r2SCAN on r2SCAN+rVV10 geometries run on bare Cu(100), surface Cu atom (bonded to 8 Cu, and to O of the adsorbate; 0.1 Å above the adsorbate-free surface's top heavy atom; one of 2 alike) beside intact adsorbed acetylacetone (enol), coverage 0.99 per nm² finished: Bader charge of Cu (ground state) = 0.18 e, Bader charge of Cu (with the core hole, counting its charge) = 0.67 e, range of the initial-state Cu 2p3/2 shifts over the like atoms (highest less lowest) = 0.05 eV
DFT (r2SCAN) run on monoclinic HfO2 [P2_1/c, monoclinic], Lu-Cu pair (Lu(Hf)–Cu(i)), charge -2, atom: Cu with 4 O at 1.96 to 2.38 Å, 4 Hf at 2.55 to 2.79 Å and 1 Lu at 2.60 Å, part of the defect finished: Bader charge of Cu (ground state) = -0.04 e